Calculated properties

formula, symmetry, case, experiment, method, remark, result
Ti5B6, Cmmm, -, -, r²SCAN, -, E_f -1.0 eV atom⁻¹
Ba3Sr2Ge2N6, C2/c, "gap: G0W0, wavelength: 193, period: 100, width: 30, height: 150", -, "r2SCAN with the gap of G₀W₀@r2SCAN, with independent particles", -, n_film(193 nm) 2.22; thin-film extinction coefficient (k) at λ = 193 nm 1.19
Cs2 Na1 O9 P3, P213, (110)-oriented surface, -, r²SCAN, -, ionization energy 6.3 eV
C2 Si1 Ti3, P63/mmc, -, -, "phonons alone in r2SCAN, at 300 K", -, r2SCAN electron mean free path at 300 K 9.0 nm
Fe2 Rh1, I4/mmm, -, -, r²SCAN, -, volume per atom 13 Å3/atom
Ir6 Li3 Mo2 Sc1, P-3m1, -, -, r2SCAN+rVV10, -, crystallographic density D_x 14.05 g/cm^3; E_coh per atom 5.90 eV atom⁻¹; DOS(E_F) 0.091 per eV per atom
In1 P1 S2 Se2, P1, -, -, r2SCAN+rVV10, -, E_f -0.4 eV atom⁻¹
B4 O8 Si1, Pmn21, -, -, r²SCAN, -, crystallographic density D_x 2.73 g/cm^3; E_coh per atom 6.59 eV atom⁻¹
Al3 B1 S2, P63/mmc, -, -, "Meep, on r2SCAN with the gap of HSE06", -, flat-lens zone efficiency at λ = 532 nm 65 %
Ba2In3GaP4, P3m1, "start: r²SCAN, carriers: holes", -, "G₀W₀@r2SCAN, with spin-orbit coupling where it matters, averaged at 300 K, over all directions", -, avg. m_h* at the G0W0 level 0.18 m₀
Nb1 S4 Ti1, P2/m, -, -, r2SCAN+rVV10, -, plasma energy along the a direction 3.81 eV; plasma frequency for light polarized along b 4.34 eV; c-axis plasma frequency 1.27 eV; free-carrier plasma frequency along the direction where it is highest 4.34 eV
Be2 Mg1 S3, Cc, -, -, r2SCAN+rVV10, -, net magnetization 0.0 μB per atom
ordered Cd0.5Zn0.5MnO2, I-4, "temperature: 300, grain: 50", -, Boltzmann equation in r2SCAN+U, -, "mean fractional linewidth ⟨Γ/ω⟩ at T = 300 K from the r2SCAN+U phonon Boltzmann equation 1.12 %; relative contribution of phonon coherences to the lattice thermal conductivity at 300 K (BTE, r2SCAN+U) 1.99 %"
Er15 Ga2 Si14, Immm, -, -, "r2SCAN+rVV10, from the Fermi surface", -, mean intraband plasma frequency 3.38 eV
Cl2 Cs1 Ga1 O1, Pbcm, temperature: 300, -, Boltzmann equation in the hybrid HSE06, -, "directionally averaged HSE06 κ_L at 300 K 0.60 W m-1 K-1; LTC in the most thermally resistive direction at 300 K from the phonon Boltzmann equation at the HSE06 level 0.29 W m-1 K-1; anisotropy factor κ_lat(max)/κ_lat(min) at T = 300 K from the BTE with the HSE06 hybrid functional 4.17; average phonon linewidth as a percentage of frequency at 300 K from a BTE calculation at the HSE06 level 7.00 %; relative coherence contribution to the lattice thermal conductivity at 300 K (BTE, HSE06) 24.37 %"
Mo1 O6 Te1, R-3, -, -, HSE06, -, optical permittivity ε_opt 5.36; lowest optical phonon frequency at Γ 161 cm^-1; maximum phonon frequency ω_max at Γ (with NAC) 991 cm^-1; mean polar phonon frequency 173 cm^-1
As3 Te4, R-3m, -, -, r²SCAN, -, root mean square Fermi velocity 10.22 10⁵ m/s; plasma energy along the a direction 7.13 eV; plasma frequency for light polarized along b 7.13 eV; c-axis plasma frequency 5.82 eV
B1 PbS, -, -, "smallest direct gap 0.41 eV (rocksalt, 300 K, direct), density 7.597 g/cm³ (galena, 298 K)", HSE06+D3, -, calculated minimum direct band gap 0.64 eV; crystallographic density D_x 7.86 g/cm^3
H8 I10 In8 N1 P1, P-4, -, -, r2SCAN+rVV10, -, decomposition energy (negative if stable) 54 meV per atom
CrB-type ScSi, Cmcm, -, -, "r2SCAN, for the best-conducting or the mean polarisation", above a zero of ε1 at 1.55 eV that is too damped to count, lowest plasmon energy (best-conducting or mean polarization) 16.32 eV
As1 O2, Pnma, -, -, HSE06, -, calculated minimum direct band gap 5.72 eV; calculated band gap with SOC 5.52 eV
NaGeS2, R-3m, -, -, r2SCAN+rVV10, -, current spin polarisation (positive for majority spin) 0.00 %; root mean square Fermi velocity 4.24 10⁵ m/s; smallest principal value of the plasma frequency tensor 1.76 eV; ρλ 19.2 10⁻¹⁶ Ω m²; resistivity–mean free path product along the most favorable axis 14.6 10⁻¹⁶ Ω m²; ρλ along the worst axis 53.3 10⁻¹⁶ Ω m²
Mg7Ti9N16, R-3m, "double counting: fixed, bands: r2scan, kelvin: 600, wavelength: 5000", -, "r2SCAN+DMFT at 600 K with no U on the anions and a fixed double counting, paramagnetic, from the conductivity under 0.5 eV", -, effective plasma frequency ω_p from the DMFT optical spectral weight below 0.5 eV 2.80 eV
As3 B4 P1, P-43m, -, -, r²SCAN, -, net magnetization 0.0 μB per atom